The etch step (*Si)2(*SiF)GeF + F2(g) → (*Si)2GeF2 + *SiF2 (F2 breaking the Ge-Si dimer bond; Ge in place of the reacting Si atom) on Si(100)-(2×1):F with one F on each dimer atom (surface unit cell of 1.18 nm²) was studied in r2SCAN+rVV10 (remark: not checked against measurements), where its energy of the product relative to the separated reactants equals -7.67 eV.